{"compound": "aqueous cleavage of the Si-O bond of SiF-O at a corner of the cage Si4O6, whose other corners bear H (a cluster model of SiO2) by HF with H3O⁺", "system": "3 more waters included explicitly, 1 mol dm⁻³ etchant with its components already associated, proceeds associatively", "method": "ωB97M-V/C-PCM//B3LYP-D4", "remark": "this method missed its lab check; the change with temperature is unreliable", "log10 of the Eyring rate per bond in s⁻¹ (80 °C, 1 mol/L of preassociated etchant)": 2.4}
{"compound": "the aqueous cleavage of the B-N bond of B(OH)2-NHSiH3 (a cluster model of SiBN) by F⁻", "system": "3 further explicit waters, etchant at 1 mol/L, associative path", "method": "LC-ωPBE-D3(BJ)/SMD//B3LYP-D4", "remark": "this method missed its lab check; the change with temperature is unreliable", "log10 of the Eyring rate per bond in s⁻¹ (80 °C, 1 mol/L of etchant)": 0.5}
{"compound": "aqueous silicon nitride etch step in which water breaks the Si-N bond of the model cluster Si(NHSiH3)3-NH2 with the help of ethylene diamine", "system": "with 3 extra explicit water molecules and 1 M etchant, via an associative route", "method": "PBE0-D3(BJ)/SMD//B3LYP-D4", "remark": "this method missed its lab check; the change with temperature is unreliable; ωB97M-V's Si-N barriers are far below those from measured etch rates", "log10 of the Eyring rate per bond in s⁻¹ (80 °C, 1 mol/L of etchant)": 2.5}
{"compound": "Ge-O hydrolysis step in acidic wet etching of GeO2 (modeled by the Ge(OH)3-OGe(OH)3 cluster) with aqueous H3O⁺", "system": "with 3 extra explicit water molecules and 1 M etchant, via an associative route", "method": "r²SCAN-D4/SMD//B3LYP-D4", "remark": "this method missed its lab check; the change with temperature is unreliable; probably too high, as the hydronium must stay beside the bond", "log10 of the Eyring rate per bond in s⁻¹ (80 °C, 1 mol/L of etchant)": 4.3, "log10 of the Eyring rate per bond in s⁻¹ (160 °C, 1 mol/L of etchant)": 3.8}
{"compound": "water-induced Si–H bond rupture in Si(GeH3)(SiH3)2–H, a cluster model for SiGe, in aqueous solution", "system": "associative route in pure H₂O, 3 explicit waters in addition to the reactants", "method": "r²SCAN-D4/SMD//B3LYP-D4", "remark": "this method missed its lab check; the change with temperature is unreliable", "log10 of the Eyring rate per bond in s⁻¹ (80 °C, in pure water)": -6.0, "log10 of the Eyring rate per bond in s⁻¹ (160 °C, in pure water)": -4.1}
{"compound": "breaking of the Zr-O bond in a cluster model of ZrO2, Zr(OH)2F-OZr(OH)3, on reaction with OH⁻ in the aqueous phase", "system": "with 3 extra water molecules treated explicitly, 1 mol L⁻¹ etchant, via hydrolysis", "method": "LC-ωPBE-D3(BJ)/SMD//B3LYP-D4", "remark": "this method missed its lab check; the change with temperature is unreliable; the metal has fewer neighbors than in many solids, so may react far more easily than its film; the metal may hold too few waters; ωB97M-V's barriers on metals are below measured ones; forms with a further bridge, which can be much lower, were left out", "log10 of the Eyring rate per bond in s⁻¹ (80 °C, 1 mol/L of etchant)": 4.4}
{"compound": "aqueous cleavage of the Si-N bond of Si(OSi(OH)3)(OH)2-NHSiH3 (a cluster model of nitride with silica on it) by HF2⁻", "system": "with 3 extra explicit water molecules and 1 M etchant, via an associative route", "method": "r²SCAN-D4/SMD//B3LYP-D4", "remark": "this method missed its lab check; the change with temperature is unreliable; ωB97M-V's Si-N barriers are far below those from measured etch rates", "log10 of the Eyring rate per bond in s⁻¹ (80 °C, 1 mol/L of etchant)": 6.7}
{"compound": "aqueous Ti-O scission with H2SO4 as the etching species (Ti(OH)3-OTi(OH)3 cluster for TiO2)", "system": "3 extra explicit H2O, [preassociated etchant] = 1 M, via initial coordination of the entering group to the metal", "method": "LC-ωPBE-D3(BJ)/SMD//B3LYP-D4", "remark": "this method missed its lab check; the change with temperature is unreliable; a lower path may exist; the metal has fewer neighbors than in many solids, so may react far more easily than its film; the metal may hold too few waters; ωB97M-V's barriers on metals are below measured ones; forms with a further bridge, which can be much lower, were left out", "log10 of the Eyring rate per bond in s⁻¹ (80 °C, 1 mol/L of preassociated etchant)": 7.2, "log10 of the Eyring rate per bond in s⁻¹ (160 °C, 1 mol/L of preassociated etchant)": 6.6}
{"compound": "HF2⁻-induced rupture of the Si–Si bond in the model SiGeSn cluster Si(SiH3)(SnH3)(OH)-SiH3 in water", "system": "with 3 extra explicit water molecules and 1 M etchant, via an associative route", "method": "ωB97M-V/C-PCM//B3LYP-D4", "remark": "this method missed its lab check; the change with temperature is unreliable; B3LYP-D4 and ωB97M-V disagree, so the saddle may be misplaced", "log10 of the Eyring rate per bond in s⁻¹ (80 °C, 1 mol/L of etchant)": -2.7}
{"compound": "neutral Si–N hydrolysis of SiF3-N(SiH3)2 (Si3N4 cluster model) in water", "system": "associative route in pure H₂O, 3 explicit waters in addition to the reactants", "method": "ωB97M-V/C-PCM//B3LYP-D4", "remark": "this method missed its lab check; the change with temperature is unreliable; ωB97M-V's Si-N barriers are far below those from measured etch rates", "log10 of the Eyring rate per bond in s⁻¹ (80 °C, in pure water)": 5.0, "log10 of the Eyring rate per bond in s⁻¹ (160 °C, in pure water)": 4.7}
{"compound": "aqueous cleavage of the Si-O bond of SiF2-O in the ring SiF2O(SiH2O)4 (a cluster model of SiO2) by water", "system": "associative route in pure H₂O, 3 explicit waters in addition to the reactants", "method": "ωB97M-V/C-PCM//B3LYP-D4", "remark": "this method missed its lab check; the change with temperature is unreliable", "log10 of the Eyring rate per bond in s⁻¹ (80 °C, in pure water)": 3.7, "log10 of the Eyring rate per bond in s⁻¹ (160 °C, in pure water)": 3.6}
{"compound": "the aqueous cleavage of the Ta-O bond of TaO(OH)2-OTaO(OH)2 (a cluster model of Ta2O5) by NH3", "system": "3 further explicit waters, etchant at 1 mol/L, a path on which the metal first binds the new group", "method": "ωB97M-V/C-PCM//B3LYP-D4", "remark": "this method missed its lab check; the change with temperature is unreliable; the metal has fewer neighbors than in many solids, so may react far more easily than its film; the metal may hold too few waters; ωB97M-V's barriers on metals are below measured ones; forms with a further bridge, which can be much lower, were left out", "log10 of the Eyring rate per bond in s⁻¹ (80 °C, 1 mol/L of etchant)": 0.0}
{"compound": "aqueous oxidation of the Si-H bond of Si-H at a corner of a ten-atom cage cut from silicon and capped with H, as on a (111) face (a cluster model of silicon) by HO2⁻", "system": "3 more waters included explicitly, 1 mol dm⁻³ etchant, oxidation proceeds stepwise", "method": "ωB97M-V/C-PCM//B3LYP-D4", "remark": "this method missed its lab check; the change with temperature is unreliable; probably too high, as this functional overestimates saddles with a long O-O bond", "log10 of the Eyring rate per bond in s⁻¹ (80 °C, 1 mol/L of etchant)": -1.1}
{"compound": "reaction Si(SiH3)2(OH)-SiH3 + HF2⁻ (Si-Si cleavage, aqueous, Si cluster model)", "system": "1 further explicit water, etchant at 1 mol/L, associative path", "method": "PBE0-D3(BJ)/SMD//B3LYP-D4", "remark": "this method missed its lab check; the change with temperature is unreliable; rough, as its top isn't a saddle; with so few waters the separated reactants lie too high, so the etchant seems too reactive", "log10 of the Eyring rate per bond in s⁻¹ (80 °C, 1 mol/L of etchant)": -0.8}
{"compound": "aqueous cleavage of the Si-Si bond of SiH3-SiH3 (a cluster model of silicon) by water (helped by H3PO4)", "system": "3 extra explicit H2O, [etchant] = 1 M, direct route, no adduct", "method": "r²SCAN-D4/SMD//B3LYP-D4", "remark": "this method missed its lab check; the change with temperature is unreliable", "log10 of the Eyring rate per bond in s⁻¹ (80 °C, 1 mol/L of etchant)": -9.1, "log10 of the Eyring rate per bond in s⁻¹ (160 °C, 1 mol/L of etchant)": -6.8}
{"compound": "the aqueous cleavage of the Ti-O bond of Ti(OH)2F-OTi(OH)3 (a cluster model of TiO2) by acid hydrolysis with H3O⁺", "system": "3 further explicit waters, etchant at 1 mol/L, hydrolysis", "method": "r²SCAN-D4/SMD//B3LYP-D4", "remark": "this method missed its lab check; the change with temperature is unreliable; the metal has fewer neighbors than in many solids, so may react far more easily than its film; the metal may hold too few waters; ωB97M-V's barriers on metals are below measured ones; forms with a further bridge, which can be much lower, were left out", "log10 of the Eyring rate per bond in s⁻¹ (80 °C, 1 mol/L of etchant)": 6.7, "log10 of the Eyring rate per bond in s⁻¹ (160 °C, 1 mol/L of etchant)": 5.8}
{"compound": "aqueous oxidation of the Si-P bond of SiH2(OH)-PH2 (a cluster model of phosphorus-doped silicon) by H2O2", "system": "3 more waters included explicitly, 1 mol dm⁻³ etchant, oxidation proceeds stepwise", "method": "DLPNO-CCSD(T)/CBS//B3LYP-D4 plus ωB97M-V/SMD solvation", "remark": "this method missed its lab check; the change with temperature is unreliable; leaves out a competing branch in which the oxidant splits", "log10 of the Eyring rate per bond in s⁻¹ (80 °C, 1 mol/L of etchant)": -2.9}
{"compound": "aqueous oxidation of the Si-Si bond of Si(SiH3)F2-SiH3 (a cluster model of silicon) by H2O2 with H3O⁺", "system": "3 extra waters included explicitly, relative to the preassociated etchant at 1 M, multistep oxidation path", "method": "PBE0-D3(BJ)/SMD//B3LYP-D4", "remark": "this method missed its lab check; the change with temperature is unreliable", "log10 of the Eyring rate per bond in s⁻¹ (80 °C, 1 mol/L of preassociated etchant)": 0.8}
{"compound": "aqueous B–O bond breaking by the OH⁻ ion in borosilicate glass modeled as the cluster [B(OH)2F-OSiH3]⁻", "system": "3 more waters included explicitly, 1 mol dm⁻³ etchant, proceeds dissociatively", "method": "LC-ωPBE-D3(BJ)/SMD//B3LYP-D4", "remark": "this method missed its lab check; the change with temperature is unreliable; continuum solvation is poor at so high a charge", "log10 of the Eyring rate per bond in s⁻¹ (80 °C, 1 mol/L of etchant)": -2.3}
{"compound": "attack of aqueous F⁻, accompanied by NH4⁺, on SiO2 (modeled by the Si(OH)2F-OSi(OH)3 cluster) with rupture of the Si–O bond", "system": "3 more waters included explicitly, 1 mol dm⁻³ etchant with its components already associated, proceeds associatively", "method": "PBE0-D3(BJ)/SMD//B3LYP-D4", "remark": "this method missed its lab check; the change with temperature is unreliable", "log10 of the Eyring rate per bond in s⁻¹ (80 °C, 1 mol/L of preassociated etchant)": 3.9}
{"compound": "neutral Si–N hydrolysis of Si(NH2)2F-NHSiH3 (Si3N4 cluster model) in water", "system": "associative route in pure H₂O, 3 explicit waters in addition to the reactants", "method": "r²SCAN-D4/SMD//B3LYP-D4", "remark": "this method missed its lab check; the change with temperature is unreliable; ωB97M-V's Si-N barriers are far below those from measured etch rates", "log10 of the Eyring rate per bond in s⁻¹ (80 °C, in pure water)": 5.2, "log10 of the Eyring rate per bond in s⁻¹ (160 °C, in pure water)": 4.6}
{"compound": "the aqueous cleavage of the Si-Si bond of SiH-Si across the dimer of a nine-atom cage cut from Si(100) and capped with H (a cluster model of silicon) by HF", "system": "3 further explicit waters, etchant at 1 mol/L, direct path with no adduct", "method": "PBE0-D3(BJ)/SMD//B3LYP-D4", "remark": "this method missed its lab check; the change with temperature is unreliable; rough, as its top isn't a saddle", "log10 of the Eyring rate per bond in s⁻¹ (80 °C, 1 mol/L of etchant)": -3.7}
{"compound": "aqueous Si-N scission of Si(NH2)2F-NHSiH3 (SiN cluster model) by 2 HF", "system": "3 more waters included explicitly, 1 mol dm⁻³ etchant with its components already associated, proceeds associatively", "method": "LC-ωPBE-D3(BJ)/SMD//B3LYP-D4", "remark": "this method missed its lab check; the change with temperature is unreliable; probably overstates the barrier, as another protonated group would leave first; ωB97M-V's Si-N barriers are far below those from measured etch rates", "log10 of the Eyring rate per bond in s⁻¹ (80 °C, 1 mol/L of preassociated etchant)": 4.3}
{"compound": "aqueous Si–Si hydrolysis of the silicon model cluster Si(OH)2F–SiH3", "system": "associative route in pure H₂O, 3 explicit waters in addition to the reactants", "method": "DLPNO-CCSD(T)/CBS//B3LYP-D4 plus ωB97M-V/SMD solvation", "remark": "this method missed its lab check; the change with temperature is unreliable", "log10 of the Eyring rate per bond in s⁻¹ (80 °C, in pure water)": -3.0, "log10 of the Eyring rate per bond in s⁻¹ (160 °C, in pure water)": -1.6}